rev-vdW-DF2 run on reaction Zr(CH3)(Cp)* → Zr(CH3)* + (Cp)* on Al-terminated D023-ZrAl3(110) finished: transition-state Zr–C bond length for the bond being broken = 3.12 Å, TS imaginary mode frequency with a frozen slab (absolute value) = 66 cm-1, net atomic Bader charges summed over the adsorbate in the transition state = 0.00 e, zero-point energy correction to the forward activation energy = -0.12 eV